a-In–Ga–Zn–O with cation ratio In:Ga:Zn = 2:1:1, In atom (neighbours O at 2.03, 2.13, 2.14, 2.17 and 2.23 Å; nearest metal Ga at 3.10 Å; 4.31 Å from the defect) at an O vacancy with one H 3.2 Å away (charge 0; as H on metal; the missing O was bonded to 2 Ga and 1 Zn; the metals nearest to the vacant site are Ga at 1.8 Å, In at 1.9 Å, Zn at 1.9 Å, Ga at 3.2 Å and Ga at 3.3 Å); DFT-r2SCAN (remark: not checked against measurements; a learned potential made the glass; this method's Ga and In couplings were 30 to 70% too small in two measured radicals; the isotropic part lacks core polarization; this form is never the stable one in HSE06); isotropic hyperfine constant A_iso of ¹¹⁵In 68.9 MHz; principal value of A(¹¹⁵In) with the smallest magnitude 67.5 MHz; intermediate-magnitude principal value of the ¹¹⁵In hyperfine tensor 67.8 MHz; ¹¹⁵In hyperfine coupling tensor principal component (largest in magnitude) 71.4 MHz
reduced-density amorphous InGaZnO4 (ρ = 5.53 g cm⁻³), In atom (neighbours O at 2.09, 2.10, 2.10, 2.20 and 2.24 Å; nearest metal In at 3.12 Å; 5.58 Å from the defect) at an O vacancy with one H 2.6 Å away (charge 0; as H on metal; the missing O was bonded to 1 Ga and 3 Zn; the metals nearest to the vacant site are Ga at 2.0 Å, Zn at 2.3 Å, Zn at 2.6 Å, Zn at 2.8 Å and Zn at 3.3 Å); DFT-r2SCAN (remark: not checked against measurements; a learned potential made the glass; the structure isn't a minimum in HSE06; it may ionize in a larger cell; this method's Ga and In couplings were 30 to 70% too small in two measured radicals; the isotropic part lacks core polarization; this form is never the stable one in HSE06); isotropic hyperfine constant A_iso of ¹¹⁵In 106 MHz; principal value of A(¹¹⁵In) with the smallest magnitude 105 MHz; intermediate-magnitude principal value of the ¹¹⁵In hyperfine tensor 105 MHz; ¹¹⁵In hyperfine coupling tensor principal component (largest in magnitude) 107 MHz
amorphous In-Ga-O with In:Ga = 1:1, In atom (neighbours O at 2.02, 2.05, 2.09 and 2.18 Å; nearest metal Ga at 3.10 Å; 2.2 Å from the defect) at an O vacancy with one H 3.1 Å away (charge 0; as H on metal; the missing O was bonded to 1 In and 2 Ga; the metals nearest to the vacant site are Ga at 1.9 Å, Ga at 2.2 Å, In at 2.2 Å, Ga at 2.6 Å and Ga at 3.5 Å); DFT-r2SCAN (remark: not checked against measurements; a learned potential made the glass; it may ionize in a larger cell; this method's Ga and In couplings were 30 to 70% too small in two measured radicals; the isotropic part lacks core polarization; this form is never the stable one in HSE06); isotropic hyperfine constant A_iso of ¹¹⁵In 532 MHz; principal value of A(¹¹⁵In) with the smallest magnitude 511 MHz; intermediate-magnitude principal value of the ¹¹⁵In hyperfine tensor 513 MHz; ¹¹⁵In hyperfine coupling tensor principal component (largest in magnitude) 572 MHz
amorphous In-Ga-Zn oxide (In:Ga:Zn = 1:3:6), In atom (neighbours O at 2.09, 2.10, 2.12, 2.17 and 2.24 Å; nearest metal Zn at 3.07 Å; 3.22 Å from the defect) at an O vacancy with one H 2.8 Å away (charge 0; as H on metal; the missing O was bonded to 2 In, 1 Ga and 1 Zn; the metals nearest to the vacant site are In at 1.2 Å, Zn at 1.9 Å, Ga at 2.5 Å, In at 3.2 Å and Zn at 3.4 Å); HSE06 on r2SCAN geometries (remark: not checked against measurements; a learned potential made the glass; it may ionize in a larger cell; this method's Ga and In couplings were 30 to 70% too small in two measured radicals; the isotropic part lacks core polarization; this form is never the stable one in HSE06); isotropic hyperfine constant A_iso of ¹¹⁵In 52.3 MHz; principal value of A(¹¹⁵In) with the smallest magnitude 51.5 MHz; intermediate-magnitude principal value of the ¹¹⁵In hyperfine tensor 51.9 MHz; ¹¹⁵In hyperfine coupling tensor principal component (largest in magnitude) 53.5 MHz